Simulation summary

Compound & Space group & Case & Theory & Result \\
\hline
Au2HgSnS2Te2 & Fmm2 & - & PBEsol+D3(BJ) & average DOS within approximately ±0.2 eV of the Fermi level 0.149 states/eV per atom \\
KDyO2 & R-3m & - & OFR2 & magnetic moment 1.25 μB per atom \\
ScZrP2 & R-3m & +1.2% uniaxial strain along [0001] & DFT (PBEsol) & average DOS within approximately ±0.2 eV of the Fermi level 0.385 states/eV per atom; average v_F 6.177 10⁵ m/s; ΔE vs. the undeformed cell 0.993 meV/atom; uniaxial stress (+ tensile, − compressive) 1.584 GPa \\
Mo3Ir2NiSi3 & P3m1 & - & DFT (r2SCAN) & crystal density 9.463 g/cm3; mean nearest-neighbor separation 2.450 angstrom; a-axis lattice constant 3.928 angstrom; c-axis lattice parameter 10.71 angstrom; average distance from the Ir site to its 8 nearest neighbors 2.560 angstrom \\
Ag2Cu2AlInGa2Se4Te4 & C2 & +2% biaxial strain in the (100) plane & DFT (r2SCAN) & ΔE vs. the undeformed cell 5.970 meV/atom; half-trace of the in-plane stress tensor (compression negative) 1.801 GPa \\
La2PdCuSi4 & Amm2 & - & MACE-MPA-0 (machine-learned potential) & VRH shear modulus G 51.40 GPa; isotropic Young's modulus in the Voigt–Reuss–Hill (VRH) scheme 129.9 GPa; Voigt-Reuss-Hill Poisson ratio ν_VRH 0.264; polycrystalline longitudinal elastic wave velocity v_l 5.160 km/s; transverse acoustic velocity v_T in polycrystalline form 2.924 km/s; θ_D^el 360.6 K \\
AlB2-type VB2 & P6/mmm & on the lattice of MnB2 & WC & average DOS within approximately ±0.4 eV of the Fermi level 0.367 states/eV per atom \\
Ca4Zr3O10 & I4/mmm & at 6 GPa & DFT (PBEsol) & hole conductivity effective mass (directional harmonic mean) 1.330 m_e \\
Mn3Ge & P63/mmc & at 16 GPa & PBEsol+DMFT & largest local d moment surviving at long times in the paramagnet 1.190 Bohr magnetons; largest instantaneous d-shell magnetic moment 2.239 Bohr magnetons; quasiparticle mass enhancement 2.766 \\
C14H10 & P21 & at 3 GPa & r2SCAN+rVV10 & hole conductivity effective mass (directional harmonic mean) 1.627 m_e \\
CuFeBr2I2 & P1 & +2% biaxial strain in the (001) plane, other dimensions held & r2SCAN+rVV10 & magnetic moment 0.00 μB per atom \\
Mg2Cd3S3Se2 & R3m & - & hybrid DFT (HSE06) & formation energy from the elements -1.04 eV per atom \\